First-principles data

Compound; Space group; System; Theory; Distance from Ca to its farthest first-shell neighbor [Å]; ε_⊥ (normal to the (001) plane) [%]
CaFeOTe; #11; biaxially strained by +2% in the (001) plane; r2SCAN meta-GGA; 2.353; -0.544